DFT results

| Crystal | Space group | Case | Theory | Result |
|---|---|---|---|---|
| Na3As | Fm-3m | - | HSE03 | calculated bandgap energy 0.70 eV |
| α-LiAlO2 | R-3m | +1.6% uniaxial strain along [1-100] | PBE | lowest zone-center optical phonon frequency (negative if imaginary) 209.6 cm-1 |
| CuCo5Te8 | F-43m | - | PBEsol | volume 20.4 Å^3/atom |
| InSr2VO6 | P4/mmm | - | PET-MAD-S 1.6 (machine-learned potential) | G_Hill 86.57 GPa; Young's modulus (Voigt–Reuss–Hill average) 218.1 GPa; second-order elastic constant C11 291.1 GPa; second-order elastic constant C12 93.17 GPa; second-order elastic constant C13 77.52 GPa; second-order elastic constant C33 284.3 GPa |